First-principles data

According to B3LYP-D4/C-PCM with no outer waters, aqueous [NbO(C2H4NO2)(C2H5NO2)(OH)2] (distorted octahedral, singlet, ligand bound by 1 amine N and 2 carboxyl O, protonated at amine N; ligand, in any protonation state: glycinate) has a maximum harmonic vibrational wavenumber of 3797 cm-1. At the B3LYP-D4/C-PCM with no outer waters level, aqueous [V(C2H6O7P2)(H2O)4]⁺ (octahedral, triplet, ligand bound by 2 phosphoryl O, protonated at alcohol O and phosphoryl O ×2; ligand, in any protonation state: 1-hydroxyethane-1,1-diphosphonate) shows a maximum harmonic vibrational wavenumber of 3809 cm-1. According to B3LYP-D4/C-PCM with no outer waters, the [TiO(C3H3O4)(H2O)3]⁺ cation in water (distorted octahedral, singlet, ligand bound by 2 carboxyl O, protonated at carboxyl O; ligand, in any protonation state: malonate) has a maximum harmonic vibrational wavenumber of 3809 cm-1. At the B3LYP-D4/C-PCM with no outer waters level, the [Cu(C3H4N2)2(OH)(H2O)2]⁺ cation in water (square pyramidal, doublet, ligand bound by 2 ring N, protonated at ring N ×2; ligand, in any protonation state: imidazole) shows a maximum harmonic vibrational wavenumber of 3845 cm-1. At the B3LYP-D4/C-PCM with no outer waters level, aqueous [Ru(C10H12N2O8)(H2O)]²⁻ (octahedral, singlet, ligand bound by 2 amine N and 3 carboxyl O; ligand, in any protonation state: ethylenediaminetetraacetate) shows a maximum harmonic vibrational wavenumber of 3806 cm-1. According to B3LYP-D4/C-PCM with no outer waters, [Zr(C2H3O2)(OH)(H2O)5]²⁺(aq) (dodecahedral, singlet, ligand bound by 2 carboxyl O; ligand, in any protonation state: acetate) has a maximum harmonic vibrational wavenumber of 3814 cm-1. According to B3LYP-D4/C-PCM with no outer waters, [V(C2H4O2)(OH)(H2O)4]²⁺(aq) (octahedral, triplet, ligand bound by 1 carboxyl O, protonated at carboxyl O; ligand, in any protonation state: acetate) has a maximum harmonic vibrational wavenumber of 3820 cm-1. At the B3LYP-D4/C-PCM with no outer waters level, the [Ce(C5H7NO4)(H2O)5]⁺ cation in water (square antiprismatic, doublet, ligand bound by 1 amine N and 2 carboxyl O; ligand, in any protonation state: L-glutamate) shows a maximum harmonic vibrational wavenumber of 3839 cm-1.